Computed values

Task: estimate the DFT (r2SCAN) result for α-NaNH2 [Fddd] (remark: In frozen waves, with the same functional and other k-points, the mode nearest to the one at 20 cm⁻¹ lies at 4, so that frequency is doubtful).
Answer: pressure derivative of the highest mode frequency 8.0 cm-1/GPa, Grueneisen coefficient of the highest-lying vibrational mode 0.02 and bulk modulus 9.3 GPa

Task: estimate the DFT (r2SCAN) result for SmBi2O4Cl [P4/mmm, #123].
Answer: frequency of the most intense IR-active phonon 275 cm-1, intensity of the strongest IR band 4471 km/mol, total IR intensity 7009 km/mol and frequency of the highest polar LO mode 534 cm-1